r2SCAN+DMFT at 600 K with a fixed double counting, paramagnetic gives cubic zirconium titanium nitride ZrTi3N4 [Pm-3m, No. 221] a band gap of the paramagnetic state from DMFT of 0.0 eV, a DMFT mass renormalization of 1.21, a Sommerfeld coefficient γ per formula unit from DMFT of 9.6 mJ/(mol K²), a max. local √⟨m_z²⟩ (DMFT) of 1.45 μB and a largest long-lived local moment along one axis in paramagnetic DMFT of 0.10 μB. r2SCAN gives NiFeN [P4/mmm] a crystallographic density D_x of 7.31 g/cm³, a signed distance to the hull of all other phases (positive above) of 97 meV/atom, a cohesive energy E_c of 4.73 eV per atom and a density of states at the Fermi level of 0.58 per eV per atom. r2SCAN+rVV10 gives tetragonal TiSbTe4 [P4/mcc, No. 124] an E_f of -0.33 eV per atom. r2SCAN predicts that monoclinic strontium nitride SrN [C2/m, No. 12] has a volume per atom of 21.4 Å^3/atom.